formula; case; theory; remark; pre-modification mean ICOHP of intact back bonds to Ag for lifted surface Ag coordinated by 4 added Cl [eV]; post-modification mean ICOHP of intact back-bonds to Ag, for lifted surface Ag bonded to 4 added Cl [eV]
Ag(111) + 10.4 Cl/nm² (adsorbed on the bare surface); simulation cell with a 0.86 nm² cross-section parallel to the surface; r²SCAN+rVV10; "a rebuilt layer, which a real surface needn't reach; from a provisional projection"; -0.67; -0.21